1. TiZn2 [Fd-3m]: PBEsol electronic density of states near the Fermi level (within about 0.2 eV) 0.766 states/eV per atom, spin polarisation near the Fermi level -24.74 %, VRH shear modulus G 72.73 GPa, Young's modulus E in the Hill approximation 181.9 GPa, stiffness matrix element C11 217.3 GPa, stiffness matrix element C12 73.53 GPa